{"formula": "low-cristobalite SiO2(101) with 4.9 single silanol groups per square nanometre", "case": "reaction O-SiMe3* + ZrCl4 → O-ZrCl3* + SiMe3Cl (inhibitor's displacement; following O-H* + SiMe3(NMe2) → O-SiMe3* + HNMe2; the grafted Si is bonded to one O of the surface), in-plane supercell area 1.63 nm²", "xc": "rev-vdW-DF2//r²SCAN+rVV10", "remark": "not checked against measurements", "E_ads before reaction (negative = bound) [eV]": -0.81, "net reaction energy including product desorption, from separated reactants to separated products [eV]": -0.22, "pre-desorption reaction energy, from separated reactants to adsorbed products [eV]": -0.61, "product desorption energy [eV]": 0.39}
{"formula": "(2×1)-reconstructed Si(100) carrying one F on every dimer atom", "case": "etch step (*Si)2(*SiF)GeF + HF(g) → (*Si)(*SiF)GeF2 + *SiH (HF breaking the Ge-Si back bond; Ge in place of the reacting Si atom), 1.18 nm² slab cell", "xc": "ωB97M-V//r²SCAN+rVV10 with a CCSD(T) cluster correction", "remark": "not checked against measurements", "E_ads before reaction (negative = bound) [eV]": -0.50, "reaction energy referenced to the separated reactants [eV]": 0.18}
{"formula": "Si0.5Ge0.5(100)(2×1) with one Cl per dimer atom", "case": "etch step Cl2(g) → Cl (near the surface, with no covalent bond to it) + Cl (on a further Si), with none of the surface's bonds parted (the first reaction of Cl2 near the Si-Si back bond of (*Si)SiCl3; once the site has reacted with 2 Cl2), 1.22 nm² slab cell", "xc": "RPBE//r²SCAN+rVV10", "remark": "not checked against measurements; includes the strain of a crowded layer; one random arrangement of the alloy", "E_ads before reaction (negative = bound) [eV]": 0.14, "reaction energy referenced to the separated reactants [eV]": 1.70}